DFT results

We ran r2SCAN+SOC on neutral antisite platinum on the lanthanum sublattice (PtLa) (14-fold site) in La<sub>3</sub>Pt<sub>2</sub> (R-3) (30-atom cell, La-rich) (remark: doubtful: it includes the strain energy of another functional's geometry) and found that its formation enthalpy is 1.66 eV.